Calculated properties

Formula & Symmetry & Functional & Remark & net magnetic moment μ [Bohr magnetons per atom] & observed \\
\hline
K6Na2MnW6O24·12H2O & R-3m, #166 & r2SCAN+U+rVV10 & the magnetic order is undecided & 0.04 & - \\
Na7O2Cl3 & I4/mmm & DFT (r2SCAN) & - & 0.00 & - \\
SiP & P63/mmc, #194 & DFT (r2SCAN) & - & 0.00 & - \\
Sr2MgP2 & Cmc21, #36 & r2SCAN+rVV10 & - & 0.00 & - \\
Pd5InAs & P4/mmm, #123 & r2SCAN+rVV10 & - & 0.00 & - \\
MgZnNiMnTi4O12 & P1, #1 & r2SCAN+U & - & 0.00 & - \\
Ti4CO5 & C2/m & DFT (r2SCAN) & - & 0.00 & - \\
Sc3TiN4 & Cmmm & DFT (r2SCAN) & - & 0.00 & - \\
Ba3Cr2MoO9 & P63/mmc & r2SCAN+U & - & 0.00 & - \\
Y2Fe5Ni3B2 & P6mm, #183 & DFT (r2SCAN) & - & 0.00 & - \\
Y3Pt2Ga9 & Immm, #71 & DFT (r2SCAN) & - & 0.00 & - \\
MnPt4 & Cmmm & DFT (r2SCAN) & - & 0.99 & - \\
Zr3GeO8 & I-42m, #121 & r2SCANh & - & 0.00 & - \\
ZrMnSi & Pnma & DFT (r2SCAN) & - & 0.70 & - \\
double perovskite Sr2AlTaO6 & - & DFT (r2SCAN) & - & 0.00 & - \\
ilmenite CoMnO3 & - & DFT (r2SCAN) & - & 0.00 & saturation moment per atom = 0.14 μB (ilmenite, approximate, per formula unit) \\